{"formula": "Pd4Bi3", "sg": "I4/mmm", "case": "neutral palladium vacancy (14-fold site), 35-atom cell", "xc": "HSE", "density of states N(E) averaged over approximately EF ± 0.4 eV [states/eV per atom]": 0.307}
{"formula": "NiAl2O4", "sg": "I4_1/amd", "case": "substitutional ruthenium on the aluminum site, 1 in 8", "xc": "r²SCAN", "density of states N(E) averaged over approximately EF ± 0.4 eV [states/eV per atom]": 0.052, "spin polarisation near the Fermi level [%]": -81.32, "total magnetic moment per cell [μ_B]": 9, "largest single-site spin moment (m_max) [μ_B]": 1.651}
{"formula": "CaNi4O8", "sg": "R-3m", "case": "substitutional antimony on the nickel site (site 2 of 2), 1 in 8", "xc": "HSE", "density of states N(E) averaged over approximately EF ± 0.4 eV [states/eV per atom]": 0.000, "total magnetic moment per cell [μ_B]": 5, "largest single-site spin moment (m_max) [μ_B]": 1.741}
{"formula": "La2MnRh3Sb4", "sg": "C222", "case": "substitutional cobalt on the rhodium site (5-fold site), 1 in 9", "xc": "r²SCAN", "density of states N(E) averaged over approximately EF ± 0.4 eV [states/eV per atom]": 0.459, "spin polarisation near the Fermi level [%]": -1.98, "total magnetic moment per cell [μ_B]": 11.79, "largest single-site spin moment (m_max) [μ_B]": 4.075}